Computed values

MACE-MPA-0+D3(BJ) (machine-learned potential) predicts that monoclinic tantalum oxide triiodide (TaOI3) [C2/m, No. 12] has a highest Γ-point phonon frequency of the simulation cell of 271.7 cm-1.

r²SCAN gives triclinic CGeSi6Sn4 [P1, No. 1] a highest Γ-point phonon frequency of the simulation cell of 632.5 cm-1 and a Si6CGe5–Si6CSn5 mixing energy (C2 endmembers as reference) of 24.85 meV/atom.

r²SCAN+D3(BJ) gives trigonal BrH3Sr2 [P-3m1, No. 164] a highest Γ-point phonon frequency of the simulation cell of 1083 cm-1.

SevenNet-l3i5 (machine-learned potential) gives orthorhombic CdPb3S3Te [Pmmm, No. 47] a highest Γ-point phonon frequency of the simulation cell of 211.2 cm-1.

HSE06+D3 gives orthorhombic AlAuSSe [Pma2, No. 28] a highest Γ-point phonon frequency of the simulation cell of 492.6 cm-1 and an AuAlS2–AuAlSe2 mixing energy (Pccm endmembers as reference) of 1.948 meV/atom.

PET-MAD-S 1.6 (machine-learned potential) predicts that PdPtAg2 [F222] has a highest Γ-point phonon frequency of the simulation cell of 195.0 cm-1 and a PdAg–PtAg mixing energy (I41/amd endmembers as reference) of -6.612 meV/atom.

PET-MAD-S 1.6 (machine-learned potential) gives monoclinic LaLuSSe [Cm, No. 8] a highest Γ-point phonon frequency of the simulation cell of 267.0 cm-1.

r²SCAN gives orthorhombic ordered CaMg0.5Cd0.5O2 [Cmmm, No. 65] a highest Γ-point phonon frequency of the simulation cell of 536.1 cm-1 and a Mg3CdO4–Ca3CdO4 mixing energy (Cmmm endmembers as reference) of 47.15 meV/atom.

PBEsol gives orthorhombic PbSSeSn [Pmm2, No. 25] a highest Γ-point phonon frequency of the simulation cell of 200.6 cm-1.

r²SCAN gives CsRbSrSe2O8 [R3m] a highest Γ-point phonon frequency of the simulation cell of 909.9 cm-1.

rVV10 gives CdN2F2 [C2/m] (remark: doubtful: the result may have an error that comes from the set-up or the analysis) a highest Γ-point phonon frequency of the simulation cell of 2318 cm-1.

PBEsol gives spinel magnesium indate [Fd-3m, No. 227] a highest Γ-point phonon frequency of the simulation cell of 578.3 cm-1.

r²SCAN predicts that orthorhombic Al2BN3 [Imm2, No. 44] has a highest Γ-point phonon frequency of the simulation cell of 879.8 cm-1.

MACE-MPA-0+D3(BJ) (machine-learned potential) gives orthorhombic O8Sn3Ti [Immm, No. 71] a highest Γ-point phonon frequency of the simulation cell of 742.1 cm-1 and a SnO2–TiO2 mixing energy (P42/mnm endmembers as reference) of 26.14 meV/atom.

HSE06 gives tetragonal NaORb5STe [P4mm, No. 99] a highest Γ-point phonon frequency of the simulation cell of 427.7 cm-1 and a Rb5NaO2Te–Rb5NaS2Te mixing energy (P4/mmm endmembers as reference) of 3.234 meV/atom.

HISS predicts that tetragonal tungstia [P4/ncc, No. 130] (-2% isotropic strain within the (001) plane) has a highest Γ-point phonon frequency of the simulation cell of 1150 cm-1, a ΔE vs. the undeformed cell of 5.037 meV/atom and a mean in-plane normal stress in the tension-positive convention of -3.528 GPa.